Simulation summary

rhombohedral TlAgMnSnI$_{6}$ (space group R3)
functional: DFT (r2SCAN)
electron band mass: 0.74 m0

trigonal KYCoCl$_{6}$ (space group P312)
functional: BEEF-vdW
formation energy per atom: -1.80 eV/atom